Calculated properties

unsupported ultrathin film of rutile-phase SnO2 (P42/mnm) consisting of 4 cation planes parallel to (110), 2×1 surface cell, 43 Å², top and bottom faces each with 1 substitutions of 2 Cl for one O | r²SCAN+rVV10 (remark: not checked against measurements) | mean d(M–O_3c) at the surface: 2.06 Å | average Bader charge of surface O_3c: -1.28 e
unsupported thin film of zincblende GaN (F-43m) cut parallel to (110), 10 cation layers thick, Miller indices referred to a 4.5 × 4.5 × 4.5 Å cell, 2×2 surface cell, 3 H2O adsorbed per 57 Å² cell on each surface | r²SCAN+rVV10 (remark: not checked against measurements) | mean d(M–O_3c) at the surface: 1.90 Å | average Bader charge of surface O_3c: -1.31 e | mean metal–ligand bond length of surface OH species attached to 1 metal centre: 1.81 Å | mean Bader charge of surface μ_1-OH: -0.67 e